First-principles data

non-crystalline HfO2 carrying 6.7 OH per nm² of surface, N atom (in C6H19AlN3; bonded to 2 C and Al) of reacted Al(NMe2)3 (turned into C6H19AlN3 (with H from the slab, on Hf and O)), coverage 0.84 per nm² / HSE06 ΔSCF on r²SCAN+rVV10 geometries (remark: not checked against measurements; one small patch, and a learned potential made the glass; other products may be lower) / N 1s core-electron binding energy shift (ΔCEBE) from N bonded to 2 C and Al in an isolated Al(NMe2)3 molecule: -0.17 eV
clean (100) facet of the cubic polymorph of TaN (distorted structure), N atom (bonded to 2 C and Zr, and to Ta of the surface; N-C 1.47 to 1.48 Å, N-Zr 2.33 Å, N-surface Ta 2.33 Å; one of 2 alike) of intact adsorbed Zr(NEtMe)4, coverage 0.65 per nm² / PBEsol ΔSCF on r²SCAN+rVV10 geometries (remark: not checked against measurements; the thin slab distorts; the surface is metastable, as it has a lower form; the slab is probably too thin, so it may be 0.4 eV off; the hole is probably overscreened in this small cell) / core-level N 1s binding-energy shift (relative to N bonded to 2 C and Zr in gaseous Zr(NEtMe)4, after adding the adsorbate-free surface's work function): -0.22 eV
bare Ir(111) slab, N atom (in C4H12N2Ti; bonded to 2 C and Ti, and to Ir of the surface) of the adsorbed product of the step Ti(NMe2)3* → Ti(NMe2)2* + NMe2* (earlier: Ti(NMe2)4 dissociates at its bond to NMe2), coverage 0.98 per nm² / PBEsol ΔSCF on r²SCAN+rVV10 geometries (remark: not checked against measurements; the product may have lower forms) / N 1s BE shift vs. N bonded to 2 C and Ti in Ti(NMe2)4(g) (adsorbate-free surface WF added): 1.33 eV
hydroxylated (-111) face of monoclinic-phase ZrO2 bearing 4.5 bridging OH groups per square nanometer, N atom (bonded to 2 H and C, and to Zr of the surface; donating an H bond to O) of intact adsorbed BuNH2, coverage 0.75 per nm² / PBEsol ΔSCF on r²SCAN+rVV10 geometries (remark: not checked against measurements; a bond of the surface opens) / core-level N 1s binding-energy shift (relative to N bonded to 2 H and C in gaseous BuNH2): -0.68 eV
β-Si3N4 (0001) with surface densities of 6.0 nm⁻² for NH2 and 6.0 nm⁻² for NH, N atom (in C4H12N2Sb; bonded to 2 C and Sb; one of 2 alike) of the adsorbed product of the step N-H* + Sb(NMe2)3 → N-Sb(NMe2)2* + HNMe2, coverage 0.67 per nm² / r²SCAN ΔSCF on r²SCAN+rVV10 geometries (remark: not checked against measurements; the product may have lower forms; less sure, as electrons probably drifted into a level that the hole pulls down) / core-level N 1s binding-energy shift (relative to N bonded to 2 C and Sb in gaseous Sb(NMe2)3): -1.08 eV / final-state (screening) part of the N 1s shift (relative to N bonded to 2 C and Sb in gaseous Sb(NMe2)3): -0.78 eV
Si2N2O-covered Si(001), N atom (bonded to 3 Si at 1.69 to 1.75 Å; 2.9 Å from the defect's centre; 3.6 Å into the amorphous Si2N2O from the interface) at an N vacancy (charge +1; 4.6 Å into the amorphous Si2N2O from the interface) in a stack / PBEsol ΔSCF on HSE06 geometries (remark: atoms' shifts narrowly missed their lab check; one small model of the interface) / N 1s binding energy shift with respect to the same atom without the defect: 0.87 eV / N 1s ΔBE, initial-state part (with defect minus without, same atom): 0.85 eV / final-state term of ΔE_B(N 1s) relative to the same atom in the defect-free model: 0.02 eV
SiO2-on-Si3N4 structure, N atom (bonded to 1 H at 1.01 Å and 2 Si at 1.71 to 1.75 Å; 5.1 Å from the defect's centre; 2.9 Å into the amorphous Si3N4 from the other interface) at an N vacancy (charge -1; 5.8 Å into the amorphous Si3N4 from the interface) in a stack / PBEsol ΔSCF on HSE06 geometries (remark: atoms' shifts narrowly missed their lab check; one small model of the interface; a lower structure may be missing) / N 1s CLS vs. mean BE inside defect-free a-Si3N4: 0.16 eV / initial-state (IS) core-level shift ΔE_IS of N 1s, with the mean binding energy inside the defect-free amorphous Si3N4 taken as zero: -0.27 eV / final-state relaxation component of the nitrogen 1s photoemission shift from the average line inside the amorphous Si3N4 before the defect is introduced: 0.43 eV
bare GaAs(110), N atom (in FN; bonded to F, and to As and Ga of the surface) of reacted NF3 (split into FN (on As and Ga) and 2 × F (on Ga)), coverage 0.74 per nm² / HSE06 ΔSCF on r²SCAN+rVV10 geometries (remark: not checked against measurements; other products may be lower; less sure, as electrons probably drifted into a level that the hole pulls down) / N 1s binding energy shift relative to N bonded to 3 F in gas-phase NF3: -10.31 eV
clean p(2×2)-reconstructed Si0.5Ge0.5(100) surface with asymmetric dimers, N atom (in C2H6N; bonded to 2 C, and to Si of the surface) of reacted Sn(NMe2)4 (split into C6H18N3Sn (on Ge and Si) and C2H6N (on Si)), coverage 0.82 per nm² / r²SCAN ΔSCF on r²SCAN+rVV10 geometries (remark: not checked against measurements; one random arrangement of the alloy; other products may be lower) / N 1s XPS peak shift in binding energy, referenced to the N site bonded to 2 C and Sn in the gas-phase TDMASn precursor: -0.15 eV / initial-state shift ΔE_init(N 1s) relative to N bonded to 2 C and Sn in a free Sn(NMe2)4 molecule: 1.32 eV / final-state effect in the N 1s core-level binding energy shift with respect to N coordinated to 2 C and Sn in gas-phase TDMASn: -1.47 eV
α-cristobalite SiO2(101) with 2.4 OSiMe3 and 2.4 OH per nm², N atom (in a molecule with no bond to the surface; bonded to 2 C and W; one of 2 alike) of intact adsorbed W(NtBu)2(NMe2)2, coverage 0.61 per nm² / PBEsol ΔSCF on r²SCAN+rVV10 geometries (remark: not checked against measurements; one of several forms of this termination) / shift in N 1s binding energy relative to N bonded to 2 C and W in gaseous BTBMW: -0.88 eV
Al0.25Ga0.75N/Si3N4 heterostructure formed on the polar surfaces of Al0.25Ga0.75N, N atom (bonded to 2 Si at 1.74 to 1.75 Å and 1 Ga at 1.96 Å; 0.0 Å from the defect's centre; 1.3 Å into the amorphous Si3N4 from the interface at the metal face (0001) of Al0.25Ga0.75N) at an N dangling bond (backed by two Si and one Ga) (charge 0; spin moment 1 μB; 1.3 Å into the amorphous Si3N4 from the interface at the metal face (0001) of Al0.25Ga0.75N) in a stack / r²SCAN ΔSCF on HSE06 geometries (remark: atoms' shifts narrowly missed their lab check; one small model of the interface; the mean of any spin-split line; the carrier is trapped on other atoms nearby) / N 1s binding energy shift with respect to the same atom without the defect: -1.80 eV
BN in F-43m, Mg on B's site next to a vacancy of N, charge +2, atom: N with 3 B at 1.50 to 1.52 Å and 1 Mg at 1.90 Å, 1.9 Å from the defect / HSE06 ΔSCF on r²SCAN geometries (remark: such values missed their lab check) / N 1s XPS chemical shift relative to the defect-free host: -0.49 eV